HSE06 hybrid DFT run on MgAl2Se4 in I-42m finished: lowest Γ-point phonon frequency excluding acoustic modes (imaginary reported as negative) = 92.60 cm^-1
r²SCAN+rVV10 run on Ge2TeSe4S2 in C2 finished: lowest Γ-point phonon frequency excluding acoustic modes (imaginary reported as negative) = 65.22 cm^-1